## reaction Ru(cyclo[C(CH(CH3)2)CHCHC(CH2)CHCH])(tmm)* → Ru(tmm)* + cyclo[C(CH(CH3)2)CHCHC(CH2)CHCH]* on Ru(0001), tmm: trimethylenemethane
harmonic transition-state theory on rev-vdW-DF2 results
remark: this method missed its lab check on barriers; an adsorbate's ring lies on the surface, and has nearly left its metal; close to its periodic image, so may depend on the cell's size; the barrier may be too low, as DFT didn't follow the whole path
log10 of the rate constant of the forward reaction in s⁻¹ at 200 °C: 4.3
log10 of the rate constant of the forward reaction in s⁻¹ at 300 °C: 5.7
log10 of the rate constant of the forward reaction in s⁻¹ at 400 °C: 6.6